We ran LDA on trigonal Pb6C5Ge (space group P3m1) and found that its volume is 20 Å³ per atom.